r²SCAN predicts that the recoil ejection of HfCl2 from the surface of OH-covered amorphous HfO2 (6.7 nm⁻²) whose OH was then replaced by Cl at 3.3 nm⁻² (HfCl2 kicked as a unit along the outward surface normal, shared ligands included, bound by 5 Hf-O and 2 Cl-Hf bonds, Hf 3.39 Å below the topmost atom, 1.19 nm² supercell, T = 0 K) (remark: a learned potential made the glass) has a mean length of its Hf-O bonds to the surface (before the kick) of 2.10 Å, a mean length of its Cl-Hf bonds to the surface (before the kick) of 2.58 Å, a mean Hf-Cl bond length within the group (before the kick) of 2.78 Å, a total Bader charge of the group (before the kick) of 1.18 e, a Bader charge of the kicked Hf (before the kick) of 2.58 e and a mean Bader charge of the Hf bonded to it (before the kick) of 2.58 e.